{"formula": "polar orthorhombic (Pca21) HfO2 with Si on 6.25% of the cation sites", "case": "(111) thin film, in-plane biaxial strain -1%, one Hf30Si2O64 quasirandom supercell, homogeneous ferroelectric switching along the polar/spacer layer-exchange path", "xc": "DFT-LDA", "remark": "not checked against measurements", "total energy change on polarization reversal with the dopant configuration frozen [meV per formula unit]": 0.0, "half of the polarisation reversal 2P_s along the c-axis [μC/cm²]": 42.2}